Relaxed structures from a DFT study of Si on Hf's site near the interface of monoclinic HfO2(001) on amorphous SiO2

They can include metastable forms and reference structures, such as a clean host or a free molecule. Learned potentials proposed many of the starting structures, and made any amorphous part.

A periodic cell (Hf49O178Si40, charge +2), relaxed in HSE06:
267
Lattice="11.4649 0 0 0.1224 11.5557 0 0 0 26.6217" pbc="T T T"
O 2.914 8.714 0.023
O 10.498 1.865 0.107
O 0.536 4.136 0.062
O 7.973 8.865 0.13
O 3.456 11.379 0.077
O 6.205 4.16 0.292
O 1.27 6.789 0.3
O 2.793 2.349 0.463
O 0.62 9.343 0.512
O 7.465 0.274 0.629
O 9.661 5.341 0.564
Hf 5.706 11.409 0.646
O 5.566 7.068 0.654
Hf 3.656 6.883 0.798
Hf 10.02 9.061 0.977
Hf 0.792 2.28 1.19
Hf 4.769 3.178 1.295
Hf 7.78 4.531 1.26
Hf 9.128 0.825 1.401
Hf 2.413 10.171 1.495
Hf 0.139 5.643 1.607
O 3.678 4.983 1.662
Hf 6.859 8.029 1.691
O 1.2 0.381 1.776
O 8.306 2.726 1.839
O 5.838 9.739 1.901
O 10.671 7.412 2.059
O 5.509 1.485 2.338
O 10.129 10.741 2.402
O 0.918 3.805 2.538
O 7.748 6.196 2.504
O 3.247 8.41 2.508
O 10.815 1.816 2.749
O 8.629 8.697 2.749
O 6.275 4.062 2.834
O 3.85 10.985 2.785
O 1.634 6.279 2.994
O 3.539 2.823 3.097
O 1.227 9.832 3.233
O 8.15 0.596 3.301
O 10.323 5.154 3.26
Hf 2.748 4.621 3.448
O 5.824 7.548 3.468
Hf 0.193 0.092 3.651
Hf 7.129 2.314 3.682
Hf 9.483 7 3.734
Hf 4.811 9.331 3.726
Hf 3.966 1.066 4.006
Hf 1.684 8.085 4.03
Hf 8.67 10.343 4.115
Hf 10.824 3.407 4.162
Hf 6.295 5.692 4.197
O 1.927 0.865 4.42
O 8.864 3.109 4.52
O 6.649 10.001 4.459
O 4.195 5.439 4.555
O 11.236 7.549 4.601
O 5.834 1.306 5.018
O 1.447 3.889 5.038
O 10.548 10.643 5.035
O 8.187 5.94 5.136
O 3.512 8.125 5.137
O 4.356 10.651 5.337
O 11.203 1.567 5.361
O 6.59 3.77 5.39
O 9.002 8.373 5.424
O 1.489 5.151 5.763
O 3.573 2.095 5.851
O 1.339 8.959 5.907
O 8.267 11.302 5.933
O 10.576 4.3 6.088
O 5.938 6.574 6.09
Hf 1.611 1.719 6.338
Hf 6.275 10.929 6.298
Hf 8.447 4.034 6.4
Hf 10.894 8.485 6.411
Hf 3.97 6.324 6.467
Hf 9.913 0.398 6.722
Hf 5.3 2.718 6.726
Hf 3.106 9.617 6.748
Hf 7.707 7.334 6.827
O 2.154 11.436 7.041
O 8.957 2.216 7.135
Si 0.311 4.916 7.094
O 6.748 9.114 7.117
O 4.415 4.514 7.177
O 11.373 6.589 7.224
O 1.336 3.5 7.592
O 10.866 10.221 7.627
O 6.182 1.037 7.656
O 4.06 7.991 7.732
O 8.555 5.625 7.784
O 4.783 10.505 7.922
O 0.12 1.228 7.969
O 7.006 3.593 8.001
O 2.581 5.968 8.084
O 9.432 8.111 8.052
O 8.835 0.059 8.507
O 4.142 2.379 8.464
O 1.985 9.245 8.482
O 11.046 4.671 8.62
O 6.672 7.019 8.694
Hf 7.894 1.839 8.92
Hf 1.083 11.058 8.894
Hf 3.312 4.236 8.983
Hf 5.665 8.799 8.962
Hf 10.185 6.495 9.168
Hf 4.67 0.586 9.285
Hf 0.122 2.824 9.404
Hf 9.377 9.818 9.373
Hf 7.069 5.184 9.477
Hf 2.487 7.528 9.492
O 2.689 0.197 9.678
O 7.399 9.514 9.728
O 9.612 2.396 9.887
O 5.068 4.849 9.879
O 0.514 7.062 9.939
O 6.562 0.828 10.246
O 1.992 3.158 10.229
O 11.249 10.113 10.207
O 8.943 5.352 10.416
O 4.418 7.718 10.386
O 7.325 3.268 10.541
O 5.133 10.209 10.516
O 0.451 0.97 10.556
O 2.821 5.577 10.669
O 9.684 7.893 10.75
O 4.294 1.634 11.033
O 2.099 8.817 11.13
O 8.964 10.936 11.125
O 11.233 3.849 11.242
Hf 2.31 1.183 11.536
O 6.695 6.083 11.519
Hf 9.195 3.585 11.623
Hf 7.054 10.438 11.615
Hf 4.688 5.888 11.673
Hf 6.106 2.174 11.809
Hf 0.108 8.219 11.751
Hf 3.855 9.442 11.919
Hf 10.744 11.512 11.858
Hf 1.525 4.575 12.056
O 3.03 11.124 12.341
Hf 8.386 7.005 12.434
O 7.499 8.733 12.372
O 4.996 3.841 12.506
O 1.454 6.838 12.597
O 10.983 9.805 12.711
O 9.62 1.635 12.801
O 2.53 2.877 12.82
O 7.2 0.649 12.871
O 7.595 3.042 13.047
O 4 7.656 12.989
O 0.695 0.624 13.146
O 9.327 4.915 13.098
O 5.449 10.491 13.087
O 10.468 7.034 13.182
O 3.266 5.353 13.302
O 4.759 1.576 13.573
Si 3.975 3.088 13.555
Si 2.708 6.851 13.619
Si 8.232 1.679 13.662
O 0.44 4.742 13.656
Si 10.559 5.55 13.963
Si 5.022 0.036 14.243
O 1.596 9.807 14.269
O 8.075 6.908 14.387
Si 0.832 11.271 14.482
O 3.856 3.458 15.072
O 2.306 7.402 15.079
O 3.913 11.033 15.074
O 10.786 11.01 15.05
O 8.193 1.662 15.276
O 6.129 0.256 15.378
O 8.973 9.093 15.547
O 10.391 5.35 15.554
Si 1.613 8.795 15.554
O 1.518 0.403 15.718
Si 8.24 7.652 15.798
O 11.533 8.641 15.967
Si 10.352 9.767 16.016
Si 6.878 1.385 16.246
Si 2.903 11.124 16.318
O 5.993 2.742 16.421
O 6.779 7.847 16.42
Si 4.596 3.576 16.497
O 4.758 5.158 16.743
O 2.453 9.598 16.689
O 9.054 6.886 16.995
Si 10.268 5.828 17.097
O 3.543 2.975 17.548
O 10.226 10.327 17.503
O 3.424 0.333 17.565
O 0.184 6.527 17.56
O 7.189 0.779 17.704
O 4.589 7.705 17.658
Si 6.095 8.317 17.788
Si 4.224 6.143 17.922
O 6.33 9.902 17.862
O 2.651 5.99 18.143
O 10.028 4.67 18.242
Si 3.085 1.691 18.393
O 1.512 1.697 18.713
Si 7.034 11.077 18.72
Si 1.223 6.349 18.778
Si 10.065 10.586 19.076
O 5.037 5.643 19.225
O 6.685 7.699 19.177
O 8.471 10.696 19.375
O 10.751 0.368 19.452
O 1.326 7.702 19.634
O 3.983 1.713 19.715
Si 10.739 4.366 19.701
O 0.685 5.157 19.723
Si 0.395 1.456 19.864
O 10.751 9.379 19.915
O 5.948 11.362 19.876
O 11.032 2.821 20.014
Si 6.184 6.428 20.034
O 7.426 5.46 20.327
Si 0.725 8.906 20.493
O 1.827 10.105 20.468
Si 4.828 0.763 20.695
O 9.838 4.866 20.952
O 1.192 0.98 21.216
O 5.856 1.688 21.521
O 5.493 6.819 21.459
Si 8.365 5.003 21.554
Si 2.209 11.219 21.59
O 3.812 11.528 21.573
O 5.276 4.187 21.964
O 7.791 3.574 22.131
O 0.533 8.472 22.051
Si 6.29 2.986 22.341
Si 5.067 5.69 22.527
O 8.319 6.16 22.716
O 3.559 5.774 23.045
O 1.729 10.587 23.035
Si 0.747 9.322 23.4
O 6 5.848 23.847
O 6.088 2.488 23.886
Si 7.407 6.59 23.992
O 10.791 9.821 23.974
O 10.127 0.719 24.334
O 7.154 8.157 24.271
O 11.219 3.02 24.43
O 1.727 4.67 24.37
Si 3.241 5.164 24.506
O 8.291 10.421 24.512
O 3.54 1.452 24.554
O 1.311 8.377 24.596
O 10.738 5.542 24.781
Si 9.819 10.78 24.799
Si 4.827 2.438 24.855
O 4.162 3.899 24.961
Si 0.342 4.384 25.066
Si 11.084 1.639 25.197
O 8.161 6.033 25.332
Si 7.301 9.404 25.294
O 3.473 6.265 25.615
O 1.127 1.117 25.669
O 5.964 10.178 25.729
Si 9.697 6.233 25.792
Si 2.765 1.139 25.939
O 10.18 7.727 26.06
Si 1.4 8.243 26.187
O 5.234 1.823 26.331
O 9.988 10.789 26.425

A periodic cell (Hf49O178Si40, charge +2), relaxed in HSE06:
267
Lattice="11.4649 0 0 0.1224 11.5557 0 0 0 26.6217" pbc="T T T"
O 0.509 4.077 0.029
O 10.471 1.825 0.07
O 2.894 8.64 0.064
O 7.937 8.83 0.107
O 3.427 11.309 0.088
O 6.118 4.136 0.318
O 1.222 6.736 0.275
O 2.766 2.282 0.49
O 0.595 9.293 0.501
O 7.43 0.251 0.613
O 9.626 5.296 0.556
Hf 5.668 11.383 0.635
O 5.499 6.987 0.713
Hf 3.589 6.78 0.875
Hf 9.995 9.01 0.96
Hf 0.768 2.224 1.16
Hf 7.72 4.502 1.246
Hf 9.1 0.793 1.37
Hf 4.687 3.169 1.358
Hf 2.389 10.076 1.526
Hf 0.113 5.583 1.582
Hf 6.812 7.997 1.667
O 1.173 0.295 1.771
O 8.289 2.705 1.821
O 3.579 4.919 1.765
O 5.802 9.709 1.884
O 10.669 7.382 2.078
O 5.446 1.447 2.36
O 10.093 10.698 2.394
O 0.873 3.759 2.495
O 7.72 6.166 2.491
O 3.222 8.326 2.552
O 10.793 1.727 2.688
O 8.6 8.661 2.7
O 6.26 4.027 2.842
O 3.813 10.929 2.792
O 1.581 6.216 2.978
O 3.496 2.812 3.181
O 10.279 5.101 3.214
O 8.118 0.577 3.266
O 1.188 9.701 3.279
O 5.839 7.556 3.482
Hf 0.189 0.001 3.6
Hf 7.124 2.304 3.679
Hf 2.623 4.573 3.662
Hf 9.461 6.956 3.702
Hf 4.776 9.301 3.731
Hf 3.965 1.028 3.998
Hf 10.808 3.32 4.056
Hf 1.668 7.934 4.124
Hf 8.589 10.311 4.051
Hf 6.264 5.682 4.195
O 1.919 0.749 4.392
O 6.611 10.03 4.439
O 8.848 3.052 4.529
O 4.239 5.4 4.527
O 11.163 7.46 4.729
O 5.837 1.304 5.021
O 1.266 3.549 5.016
O 10.512 10.511 5.024
O 8.202 5.921 5.133
O 3.514 8.16 5.149
O 11.129 1.417 5.289
O 8.876 8.414 5.329
O 4.357 10.655 5.346
O 6.618 3.776 5.403
O 1.873 5.777 5.702
O 3.572 2.046 5.863
O 10.662 4.332 5.923
O 8.278 11.315 5.899
O 1.298 8.901 5.982
O 5.933 6.593 6.071
Hf 1.588 1.672 6.233
Hf 10.758 8.851 6.211
Hf 6.27 10.961 6.289
Hf 8.498 4.091 6.358
Si 0.805 4.649 6.374
Hf 3.874 6.327 6.458
Hf 9.864 0.489 6.708
Hf 5.303 2.735 6.7
Hf 3.106 9.62 6.745
Hf 7.671 7.336 6.775
O 2.136 11.411 7.02
O 9.011 2.293 7.15
O 4.412 4.513 7.149
O 6.786 9.15 7.116
O 1.436 3.52 7.479
O 6.231 1.073 7.647
O 10.87 10.372 7.629
O 0.17 5.689 7.687
O 4.084 8.036 7.728
O 8.616 5.693 7.771
O 0.164 1.311 7.926
O 9.643 8.139 7.927
O 4.809 10.546 7.916
O 7.053 3.66 7.999
O 2.757 6.006 8.214
O 8.826 0.129 8.512
O 4.234 2.417 8.483
O 2.03 9.296 8.528
O 11.062 4.792 8.658
O 6.72 7.06 8.689
Hf 7.91 1.917 8.92
Hf 5.691 8.835 8.945
Hf 1.123 11.117 8.87
Hf 3.417 4.266 9.018
Hf 10.173 6.586 9.214
Hf 4.721 0.62 9.278
Hf 0.185 2.866 9.349
Hf 9.413 9.888 9.351
Hf 7.111 5.227 9.472
Hf 2.535 7.575 9.515
O 2.726 0.264 9.653
O 7.446 9.541 9.712
O 9.666 2.491 9.842
O 5.137 4.881 9.918
O 0.534 7.127 9.937
O 2.028 3.2 10.185
O 11.283 10.171 10.187
O 6.6 0.88 10.25
O 8.972 5.412 10.425
O 4.46 7.77 10.406
O 0.48 1.039 10.523
O 5.178 10.248 10.51
O 7.376 3.312 10.55
O 2.882 5.601 10.735
O 9.696 7.962 10.724
O 4.33 1.681 11.032
O 9 10.987 11.097
O 11.277 3.902 11.211
O 2.131 8.845 11.175
Hf 2.352 1.223 11.512
O 6.733 6.134 11.544
Hf 9.245 3.619 11.62
Hf 7.091 10.481 11.599
Hf 4.726 5.923 11.719
Hf 10.66 -0.001 11.834
Hf 6.14 2.218 11.816
Hf 0.152 8.257 11.757
Hf 3.902 9.471 11.925
Hf 1.554 4.613 12.063
O 3.061 11.16 12.311
O 7.543 8.791 12.381
O 5.03 3.881 12.535
Hf 8.401 7.05 12.455
O 1.48 6.865 12.618
O 11 9.848 12.692
O 9.651 1.677 12.785
O 2.562 2.913 12.804
O 7.236 0.683 12.864
O 4.03 7.682 13.006
O 0.72 0.651 13.132
O 7.629 3.078 13.053
O 9.352 4.953 13.092
O 5.48 10.524 13.08
O 10.491 7.07 13.172
O 3.296 5.38 13.349
O 4.791 1.607 13.566
Si 3.997 3.117 13.565
Si 2.735 6.88 13.641
Si 8.265 1.713 13.661
O 0.456 4.768 13.658
Si 10.582 5.585 13.962
Si 5.048 0.067 14.237
O 1.61 9.833 14.263
O 8.089 6.942 14.399
Si 0.848 11.3 14.471
O 10.802 11.036 15.042
O 3.85 3.44 15.091
O 2.329 7.438 15.095
O 3.93 11.069 15.058
O 8.216 1.685 15.275
O 6.154 0.276 15.372
O 10.401 5.384 15.55
Si 1.631 8.832 15.557
O 8.989 9.118 15.564
O 1.535 0.437 15.704
Si 8.254 7.679 15.817
O 11.552 8.675 15.972
Si 10.369 9.8 16.02
Si 6.899 1.403 16.246
Si 2.923 11.164 16.306
O 6.009 2.758 16.42
O 6.791 7.862 16.437
Si 4.606 3.587 16.506
O 4.762 5.174 16.728
O 2.473 9.641 16.685
O 9.066 6.905 17.007
Si 10.278 5.844 17.1
O 10.247 10.37 17.503
O 3.45 0.37 17.551
O 3.569 3.003 17.58
O 0.195 6.543 17.557
O 7.199 0.789 17.703
O 4.592 7.713 17.659
Si 6.096 8.325 17.804
Si 4.226 6.149 17.916
O 6.335 9.909 17.872
O 2.653 5.991 18.141
O 10.037 4.683 18.24
Si 3.102 1.708 18.407
O 1.528 1.7 18.722
Si 7.042 11.088 18.723
Si 1.23 6.362 18.779
Si 10.078 10.604 19.08
O 5.037 5.638 19.214
O 6.673 7.702 19.196
O 8.482 10.707 19.373
O 10.76 0.382 19.472
O 1.344 7.722 19.621
O 3.991 1.712 19.734
Si 10.739 4.379 19.706
O 0.676 5.187 19.735
Si 0.411 1.467 19.876
O 10.76 9.386 19.907
O 5.958 11.371 19.88
O 11.054 2.837 20.014
Si 6.171 6.422 20.043
O 7.412 5.453 20.334
Si 0.733 8.914 20.489
O 1.827 10.118 20.471
Si 4.833 0.757 20.713
O 9.82 4.855 20.953
O 1.205 0.991 21.23
O 5.466 6.798 21.465
O 5.857 1.672 21.551
Si 8.349 4.993 21.563
Si 2.209 11.22 21.604
O 3.816 11.517 21.584
O 5.243 4.165 21.973
O 0.542 8.463 22.042
O 7.767 3.572 22.151
Si 6.269 2.978 22.371
Si 5.037 5.67 22.535
O 8.304 6.152 22.724
O 1.717 10.579 23.04
O 3.538 5.778 23.066
Si 0.749 9.3 23.402
O 5.981 5.813 23.847
O 6.066 2.481 23.916
Si 7.378 6.568 23.994
O 10.784 9.769 23.978
O 10.126 0.666 24.309
O 1.682 4.678 24.342
O 7.115 8.134 24.259
O 11.222 2.968 24.388
Si 3.203 5.144 24.517
O 8.277 10.385 24.492
O 3.527 1.398 24.569
O 1.324 8.354 24.592
O 10.677 5.479 24.763
Si 9.805 10.736 24.788
Si 4.797 2.411 24.879
O 4.102 3.856 24.94
Si 0.31 4.342 25.037
Si 11.075 1.595 25.17
O 8.114 6.005 25.341
Si 7.273 9.384 25.278
O 1.113 1.077 25.673
O 3.441 6.199 25.666
O 5.94 10.165 25.708
Si 9.659 6.182 25.786
Si 2.754 1.076 25.953
O 10.148 7.674 26.056
Si 1.391 8.195 26.184
O 5.186 1.802 26.36
O 9.96 10.749 26.416

A periodic cell (Hf49O178Si40, charge +1, net moment 1 μB), relaxed in HSE06:
267
Lattice="11.4649 0 0 0.1224 11.5557 0 0 0 26.6217" pbc="T T T"
O 0.522 4.087 0.026
O 10.494 1.828 0.094
O 2.902 8.639 0.081
O 7.949 8.828 0.095
O 3.451 11.321 0.084
O 1.206 6.748 0.243
O 6.194 4.128 0.328
O 2.793 2.292 0.499
O 9.636 5.319 0.534
O 0.609 9.314 0.497
O 7.471 0.251 0.641
O 5.462 6.993 0.743
Hf 5.701 11.411 0.672
Hf 3.552 6.753 0.921
Hf 10.018 9.027 0.981
Hf 0.794 2.224 1.179
Hf 7.777 4.484 1.279
Hf 9.136 0.792 1.413
Hf 4.745 3.166 1.377
Hf 2.414 10.099 1.526
Hf 0.123 5.593 1.574
Hf 6.811 8.001 1.644
O 1.199 0.304 1.78
O 3.627 4.88 1.753
O 8.334 2.692 1.859
O 5.84 9.721 1.885
O 10.704 7.412 2.131
O 5.503 1.441 2.361
O 10.119 10.691 2.409
O 0.888 3.798 2.469
O 7.745 6.182 2.474
O 3.273 8.343 2.554
O 10.855 1.744 2.729
O 8.599 8.662 2.698
O 3.853 10.939 2.785
O 6.305 4.028 2.862
O 1.667 6.234 2.872
O 3.555 2.802 3.183
O 10.273 5.082 3.164
O 1.204 9.689 3.243
O 8.175 0.584 3.308
O 5.868 7.562 3.483
Hf 9.393 6.92 3.65
Hf 0.245 0.005 3.664
Hf 7.176 2.31 3.722
Hf 2.606 4.514 3.667
Hf 4.84 9.335 3.744
Hf 3.969 1.024 4.043
Hf 10.918 3.331 4.113
Hf 1.798 7.941 4.059
Hf 8.658 10.311 4.088
Hf 6.222 5.691 4.217
O 1.956 0.704 4.428
O 6.66 10.024 4.448
O 4.206 5.405 4.533
O 8.909 3.086 4.578
O 11.214 7.133 4.791
O 1.365 3.418 4.91
O 5.872 1.313 5.031
O 8.157 5.946 5.119
O 3.565 8.21 5.126
O 10.56 10.516 5.054
O 11.133 1.474 5.329
O 9.002 8.376 5.321
O 4.388 10.683 5.343
O 6.624 3.78 5.415
O 1.83 5.999 5.525
O 3.608 2.02 5.906
O 10.715 4.688 5.856
Si 0.231 5.985 5.942
O 1.292 8.933 5.862
O 8.294 11.305 5.913
O 5.901 6.583 6.085
Hf 1.587 1.822 6.312
Hf 6.284 10.978 6.299
Hf 8.467 4.106 6.366
Hf 10.786 8.767 6.374
Hf 3.844 6.329 6.46
Hf 9.897 0.478 6.724
Hf 5.309 2.744 6.74
Hf 3.066 9.67 6.726
Hf 7.663 7.36 6.792
O 2.119 11.451 7.038
O 4.361 4.511 7.135
O 6.736 9.145 7.092
O 9.042 2.325 7.16
O 11.329 6.857 7.255
O 6.238 1.061 7.652
O 8.616 5.7 7.75
O 4.023 8.034 7.719
O 10.854 10.315 7.655
O 1.694 3.198 7.865
O 4.784 10.549 7.918
O 0.06 1.247 7.954
O 7.049 3.666 7.986
O 9.376 8.234 8.01
O 2.621 5.991 8.129
O 8.804 0.117 8.502
O 1.975 9.294 8.474
O 4.329 2.448 8.564
O 6.675 7.061 8.663
Hf 7.923 1.91 8.923
Hf 3.248 4.209 8.95
O 11.078 4.698 8.917
Hf 5.647 8.837 8.937
Hf 1.116 11.117 8.884
Hf 10.18 6.585 9.142
Hf 4.709 0.614 9.298
Hf 0.243 2.809 9.374
Hf 9.357 9.884 9.377
Hf 7.045 5.234 9.462
Hf 2.49 7.556 9.461
O 2.712 0.265 9.682
O 7.381 9.562 9.721
O 9.643 2.403 9.91
O 5.072 4.901 9.874
O 0.505 7.163 9.916
O 11.246 10.181 10.197
O 6.595 0.877 10.256
O 2.029 3.184 10.405
O 8.909 5.446 10.412
O 4.422 7.759 10.374
O 7.336 3.324 10.532
O 5.137 10.247 10.516
O 0.487 1.018 10.569
O 2.805 5.625 10.667
O 9.678 7.956 10.716
O 4.323 1.609 11.091
O 11.223 4.027 11.128
O 2.105 8.857 11.128
O 8.962 10.976 11.136
O 6.683 6.136 11.515
Hf 2.339 1.212 11.573
Hf 9.194 3.644 11.564
Hf 4.684 5.918 11.639
Hf 7.053 10.476 11.614
Hf 0.122 8.267 11.73
Hf 10.629 0.001 11.84
Hf 6.123 2.213 11.809
Hf 3.857 9.469 11.91
Hf 1.577 4.598 12.045
Hf 8.384 7.035 12.399
O 7.513 8.772 12.365
O 3.031 11.136 12.374
O 4.995 3.868 12.503
O 1.443 6.889 12.615
O 10.993 9.852 12.704
O 9.642 1.69 12.793
O 7.215 0.688 12.878
O 2.543 2.885 12.896
O 7.607 3.086 13.034
O 4.003 7.699 12.991
O 9.307 4.952 13.074
O 5.463 10.522 13.094
O 0.69 0.653 13.159
O 10.462 7.063 13.151
O 3.259 5.393 13.29
O 4.794 1.611 13.615
Si 8.253 1.728 13.648
Si 4.002 3.111 13.575
O 0.403 4.721 13.597
Si 2.712 6.895 13.611
Si 10.554 5.574 13.918
Si 5.044 0.061 14.253
O 1.595 9.827 14.276
O 8.055 6.932 14.365
Si 0.825 11.288 14.482
O 3.915 3.536 15.081
O 2.321 7.424 15.086
O 10.786 11.021 15.069
O 3.931 11.065 15.089
O 8.206 1.702 15.267
O 6.154 0.262 15.392
O 10.412 5.383 15.518
O 8.974 9.095 15.548
Si 1.618 8.812 15.554
O 1.518 0.419 15.72
Si 8.225 7.658 15.778
O 11.539 8.651 15.971
Si 10.352 9.769 16.018
Si 6.905 1.4 16.244
Si 2.904 11.143 16.316
O 6.017 2.752 16.449
O 6.772 7.864 16.425
Si 4.629 3.601 16.516
O 2.456 9.618 16.692
O 4.8 5.176 16.799
O 9.028 6.871 16.973
Si 10.258 5.833 17.064
O 3.553 2.988 17.538
O 10.214 10.312 17.513
O 3.415 0.345 17.577
O 0.156 6.548 17.555
O 7.223 0.787 17.701
O 4.58 7.727 17.666
Si 6.091 8.328 17.795
Si 4.205 6.169 17.938
O 6.337 9.912 17.878
O 2.625 6.007 18.109
O 10.025 4.663 18.203
Si 3.085 1.712 18.39
O 1.511 1.732 18.708
Si 7.044 11.095 18.722
Si 1.203 6.362 18.762
Si 10.065 10.591 19.08
O 6.663 7.702 19.19
O 4.96 5.688 19.28
O 10.758 0.375 19.433
O 8.474 10.71 19.393
O 1.318 7.711 19.622
O 3.976 1.739 19.717
Si 10.718 4.372 19.674
O 0.662 5.168 19.706
Si 0.392 1.471 19.852
O 10.749 9.392 19.932
O 5.951 11.398 19.868
O 11.017 2.83 20.003
Si 6.146 6.444 20.058
O 7.376 5.449 20.314
Si 0.727 8.911 20.494
O 1.826 10.111 20.461
Si 4.822 0.785 20.694
O 9.798 4.872 20.911
O 1.188 0.99 21.204
O 5.838 1.706 21.533
Si 8.332 5.01 21.535
O 5.488 6.833 21.498
Si 2.202 11.228 21.584
O 3.806 11.537 21.56
O 5.244 4.196 21.991
O 0.553 8.466 22.049
O 7.765 3.589 22.136
Si 6.266 2.999 22.368
Si 5.048 5.7 22.562
O 8.295 6.184 22.679
O 1.717 10.597 23.025
O 3.55 5.811 23.094
Si 0.759 9.315 23.403
O 6.082 2.483 23.906
O 6.002 5.839 23.863
Si 7.397 6.609 23.97
O 10.791 9.78 23.975
O 7.121 8.173 24.236
O 10.149 0.676 24.326
O 1.708 4.652 24.337
O 11.216 2.981 24.401
Si 3.217 5.15 24.537
O 8.295 10.409 24.498
O 3.546 1.419 24.575
O 1.35 8.384 24.59
O 10.716 5.507 24.753
Si 9.823 10.747 24.802
Si 4.821 2.422 24.884
O 4.142 3.874 24.939
Si 0.328 4.351 25.039
Si 11.091 1.61 25.191
O 8.156 6.051 25.295
Si 7.284 9.409 25.279
O 1.134 1.097 25.677
O 3.433 6.194 25.695
O 5.962 10.197 25.72
Si 9.688 6.211 25.77
Si 2.777 1.093 25.962
O 10.177 7.695 26.07
Si 1.402 8.214 26.184
O 5.219 1.814 26.359
O 9.981 10.752 26.426
